DFT results

free-standing (011) slab of polar orthorhombic (Pca21) HfO2 with 8 cation layers, polar axis c, 1×2 cell, with 3 × (OH⁻ added on the positive face and H⁺ added on the negative face) per 74 Å² cell by r2SCAN+rVV10 (remark: not checked against measurements; it may have no barrier to the lower form; only metastable) → polar displacement in the middle of the film as a fraction of the bulk value, along the bulk displacement direction 126 %, magnitude of the lateral cation–anion polar displacement at the film's mid-thickness 0.221 Å, polar shift of the cation sublattice against the anion sublattice at the slab center, toward the positive face 0.292 Å
free-standing (111) slab of polar orthorhombic (Pca21) ZrO2 with 5 cation layers, polar axis c, with 4 HF taken up on each face per 46 Å² cell by r2SCAN+rVV10 (remark: not checked against measurements) → polar displacement in the middle of the film as a fraction of the bulk value, along the bulk displacement direction 75 %, magnitude of the lateral cation–anion polar displacement at the film's mid-thickness 0.221 Å, polar shift of the cation sublattice against the anion sublattice at the slab center, toward the positive face 0.065 Å